1. Ir(111)-(2×2) with 0.25 ML of O in fcc sites, N atom (bonded to N, and to Ir of the surface) of intact adsorbed N2, adsorption density 0.98 nm⁻²: r2SCAN+rVV10 nitrogen–nitrogen bond length 1.11 Å, adsorbate–surface N–Ir bond length 1.93 Å, vertical position with respect to the top non-H surface atom prior to adsorption 0.8 Å
2. abstraction AlH(CH<sub>3</sub>)<sub>2</sub>(g) + NH<sub>2</sub>(g) → AlH(CH<sub>2</sub>)(CH<sub>3</sub>)(g) + NH<sub>3</sub>(g): ωB97X-D3(BJ) d(C-H) for the reacting bond of reactant 1 1.11 Å, Mayer bond order of the reacting C-H bond in the first reactant 0.93, Hirshfeld atomic charge on aluminum in reactant 1 0.55 e, Hirshfeld partial charge on C at the reaction center of the first reactant -0.32 e
3. BF* dissociation to B* and F* on the Mo(111) surface: optB88-vdW//rev-vdW-DF2 (remark: the same calculation in rev-vdW-DF2 missed its lab check) E<sub>TS</sub> − E<sub>IS</sub>, with the adsorbed reactant as initial state 0.67 eV
4. normal spinel MgAl<sub>2</sub>O<sub>4</sub>, Co<sub>Mg</sub>: r2SCAN meta-GGA m<sub>loc</sub>(Co), q = 0, PAW-sphere projection 2.64 Bohr magnetons, m<sub>loc</sub>(Co), q = -1, PAW-sphere projection 1.87 Bohr magnetons
5. wurtzite GaN doped with 8.33% B on the cation sites, (0001) film, -1% biaxial strain, one Ga<sub>44</sub>B<sub>4</sub>N<sub>48</sub> SQS, single-domain: r2SCAN+rVV10 (remark: not checked against measurements) C<sub>11</sub> 405 GPa, C<sub>12</sub> 156 GPa, C<sub>13</sub> 107 GPa, C<sub>33</sub> 434 GPa, C<sub>44</sub> 103 GPa
6. α-quartz SiO<sub>2</sub> [P3<sub>2</sub>21], Au<sub>Si</sub>: r2SCAN meta-GGA (remark: this charge state isn't settled) r<sub>min</sub>(Au–O), charge state q = 0 1.94 Å, magnitude of the Au displacement from its lattice site for defect charge 0 0.16 Å, r<sub>min</sub>(Au–O), charge state q = -1 1.96 Å, magnitude of the Au displacement from its lattice site for defect charge -1 0.12 Å, r<sub>min</sub>(Au–O), charge state q = -2 1.98 Å, magnitude of the Au displacement from its lattice site for defect charge -2 0.85 Å
7. D022-TiGa3 [I4/mmm]: r2SCAN with spin–orbit coupling (remark: not checked against measurements) A<sub>FS</sub> (sum of spin-up and spin-down) 21.4 Å⁻², Fermi velocity averaged over the Fermi surface 6.80 ×10⁵ m/s, electronic density of states at the Fermi energy, N(E<sub>F</sub>) 0.325 states/(eV atom)
8. clean Pt(111) surface, one impact of a neutral 6.8 eV Xe atom, incident angle 45° (0° = normal), undeflected path 1.17 Å from one Pt and 1.94 Å from a second, both in the top layer, sample at 0 K, depths referenced to the topmost host atom, negative outward: r2SCAN molecular dynamics (remark: one trajectory, not a mean) ΔE<sub>pot</sub> at 381.7 fs 1.03 eV
9. La substituting for Zr at the 180° domain wall on (010) in ferroelectric orthorhombic (Pca2_1) ZrO<sub>2</sub>, tetragonal order parameter of equal sign on both sides, polar layers in registry, charge q = -1, defect at (0, 0, 0) referred to the nonpolar parent cell, 54 Å² of wall per defect, wall moves by O shifting within its tetrahedral cation cage: LDA on r2SCAN+rVV10 geometries (remark: not checked against measurements) E<sub>b</sub> of the pristine domain wall (same wall area) 0.174 eV
10. *CH<sub>2</sub>CHC → *CH<sub>2</sub>CC + *H on Al<sub>3</sub>Ti(110) (Al-terminated): optB88-vdW//rev-vdW-DF2 (remark: not checked against measurements) reaction energy at infinite separation of the adsorbed species 0.54 eV
11. one hafnium atom on an unsupported 1T-PtSe<sub>2</sub> monolayer with two selenium vacancies, one on each side, at the closest possible distance, adsorption minimum, periodically repeated 46-atom sheet: HSE06+rVV10 on r2SCAN+rVV10 geometries (remark: the spin state depends on the k-mesh) HOMO energy relative to the vacuum level on the atom's side -5.59 eV, E<sub>LUMO</sub> vs. vacuum level on the side with the atom -4.82 eV
12. rutile SnO2 [P42/mnm], interstitial Mn: DD-RSH-CAM (remark: a lower state may be missing; this method missed its lab check on levels) ZPL for capture of a valence-band hole (initial charge state +2) 2.56 eV, reorganisation energy λ for hole capture by a centre of charge +2 1.43 eV, average phonon energy for hole capture in charge state +2 68 meV, lower bound on the Huang–Rhys factor S for hole capture in charge state +2 21.0, classical NMP hole-capture barrier (initial charge state +2) 0.22 eV, E<sub>em</sub> (radiative h⁺ capture, initial charge +2) 1.13 eV